Simulation summary

ωB97X-D3(BJ) run on gaseous NbPhCl4, name: tetrachloro(phenyl)niobium finished: r(Nb-C) (center to ligand) = 2.108 Å, distance from the Nb centre to the nearest ligand Cl atom = 2.264 Å, center-to-ligand d_max(Nb–Cl) = 2.305 Å, smallest angle subtended at niobium by its carbon and chlorine neighbours = 85 degrees, max. bond angle C-Nb-Cl = 119 degrees, min ∠Cl-Nb-Cl = 92 degrees